amorphous In-Ga-Zn oxide (In:Ga:Zn = 1:1:2), O atom (bonded to 1 In, 1 Ga and 2 Zn; 3.87 Å from the defect) at an O vacancy (charge +2; the missing O was bonded to 4 In; nearest metals In at 2.3 Å, In at 2.4 Å, In at 2.4 Å, Zn at 2.8 Å and In at 3.3 Å) by LAK on r2SCAN geometries (remark: such values missed their lab check; a learned potential made the glass; includes a lasting rearrangement of the glass) → quadrupole coupling C_Q of ¹⁷O 2.83 MHz
amorphous In-Zn oxide (In:Zn = 2:1), O atom (bonded to 3 In and 1 Zn; 3.50 Å from the defect) at interstitial H (charge +1; as a hydroxyl; nearest metals In at 2.6 Å, In at 2.7 Å, In at 2.8 Å, In at 2.9 Å and In at 3.0 Å) by LAK on r2SCAN geometries (remark: such values missed their lab check; a learned potential made the glass) → quadrupole coupling C_Q of ¹⁷O 1.35 MHz